DFT results

We ran DFT (PBE) on B₄P₂AsSb (R3m, rhombohedral) and found that its density is 4.507 g/cm³, its mean distance to the nearest neighbour is 2.016 Å, its lattice constant a is 3.396 Å, its lattice constant c is 33.40 Å and its mean distance from the B site to its 4 nearest neighbours is 2.085 Å.

When Te₂MoS₉ (Cmmm, orthorhombic) is calculated with DFT (PBE), the density is 3.093 g/cm³, the mean distance to the nearest neighbour is 2.350 Å, the lattice constant a is 8.103 Å, the lattice constant b is 17.20 Å, the lattice constant c is 4.927 Å and the mean distance from the S site to its 2 nearest neighbours is 2.372 Å.